Simulation summary

The reaction OH* + EtOH → OEt* + H2O (EtOH = ethanol) on methylated a-SiO2 (SiOCH model) with 2.8 Si-CH3 and 1.4 OH per nm² (1.45 nm² supercell, gas pressure 10 Pa) was studied in transition-state theory on optB88-vdW//r2SCAN+rVV10 (remark: r2SCAN+rVV10 missed its lab check on sticking probabilities; one patch of a glass that a learned potential made; the slab may have a lower form; with estimated vibrations), where its log10(r_net / s⁻¹) per site at 150 °C, competing reactions neglected equals -5.5, its log10(r_net / s⁻¹) per site at 250 °C, competing reactions neglected equals -4.6, its log10(r_net / s⁻¹) per site at 350 °C, competing reactions neglected equals -3.9 and its log10(r_net / s⁻¹) per site at 450 °C, competing reactions neglected equals -3.4.